DFT results

crystal	case	theory	d_min(Mo–Al), q = +2 [Å]	d_min(Mo–Al), q = +1 [Å]	d_min(Mo–Al), q = 0 [Å]
cubic AlAs	Mo interstitial (Mo_i)	HSE06	2.56	2.54	2.53